compound, space group, method, F_vib including zero-point energy at 50 K [meV atom⁻¹], F_vib including zero-point energy at 100 K [meV atom⁻¹], F_vib including zero-point energy at 200 K [meV atom⁻¹], F_vib including zero-point energy at 298 K [meV atom⁻¹], F_vib including zero-point energy at 600 K [meV atom⁻¹], F_vib including zero-point energy at 1000 K [meV atom⁻¹]
manganese(II) bromide, "P-3m1, No. 164", r2SCAN+U+rVV10, 22, 16, -10, -48, -206, -477